Calculated properties

the study of adsorption in HSE06 (starting from r²SCAN+rVV10's structures) run on FeC3O3S(001) slab (space group P-1, no. 2) finished: Ead of H using HSE06 = 0.60 eV
the study of adsorption in HSE06 (starting from r²SCAN's structures) run on MgNi6Si4(20-21) slab (space group P-6m2, no. 187) (remark: on one of two sides that nearly tie) finished: Ead of H using HSE06 = -0.80 eV, HSE06 adsorption energy of H relative to that of CO = 0.94 eV
the study of adsorption in HSE06 (starting from r²SCAN's structures) run on Ba3GaO5 (space group I4/mcm), (101) surface finished: Ead of H using HSE06 = -2.93 eV
the study of adsorption in HSE06 (starting from r²SCAN's structures) run on Ba2InTaO6 (space group Fm-3m), (110) surface finished: Ead of H using HSE06 = -1.173 eV
the study of adsorption in HSE06 (starting from r²SCAN+rVV10's structures) run on ZrS3(001) slab (space group P2_1/m, no. 11) finished: Ead of H using HSE06 = 1.15 eV
the study of adsorption in HSE06 (starting from r²SCAN's structures) run on InHf3N2 (space group P63/mmc), (10-10) surface finished: Ead of H using HSE06 = -0.75 eV, Ead of N using HSE06 = -1.51 eV, E_ads(H) − E_ads(N) (HSE06) = 0.76 eV
the study of adsorption in HSE06 (starting from r²SCAN's structures) run on YCuSb2(102) slab (space group P4/nmm, no. 129) finished: Ead of H using HSE06 = -0.24 eV
the study of adsorption in HSE06 (starting from r²SCAN+rVV10's structures) run on Nd2NCl3(100) slab (space group Pbcn, no. 60) finished: Ead of H using HSE06 = 2.05 eV
the study of adsorption in HSE06 (starting from r²SCAN+rVV10's structures) run on BiGeTe3(0001) slab (space group P-31m, no. 162) (remark: at this coverage) finished: Ead of H using HSE06 = 1.47 eV
the study of adsorption in HSE06 (starting from r²SCAN's structures) run on Zr3O(11-21) slab (space group P6_322, no. 182) (remark: on one of two sides that nearly tie) finished: Ead of H using HSE06 = -1.35 eV
the study of adsorption in HSE06 (starting from r²SCAN's structures) run on CdZnTe2(102) slab (space group I-42d, no. 122) finished: Ead of H using HSE06 = 1.71 eV
the study of adsorption in HSE06 (starting from r²SCAN's structures) run on Zr5O2(22-1) slab (space group C2/c, no. 15) finished: Ead of H using HSE06 = -1.47 eV
the study of adsorption in HSE06 (starting from r²SCAN's structures) run on TaMo2(110) slab (space group I4/mmm, no. 139) finished: Ead of H using HSE06 = -1.01 eV
the study of adsorption in HSE06 (starting from r²SCAN's structures) run on Hf2Ni2Si3(010) slab (space group Cmcm, no. 63) finished: Ead of H using HSE06 = 0.03 eV, Ead of S using HSE06 = -1.75 eV, E_ads(H) − E_ads(S) (HSE06) = 1.78 eV
the study of adsorption in HSE06 (starting from r²SCAN's structures) run on Mo6RuGa (space group Pm-3), (100) surface finished: Ead of H using HSE06 = -1.101 eV
the study of adsorption in HSE06 (starting from r²SCAN+rVV10's structures) run on alpha-Hf2O(PO4)2(10-1) slab finished: Ead of H using HSE06 = 1.85 eV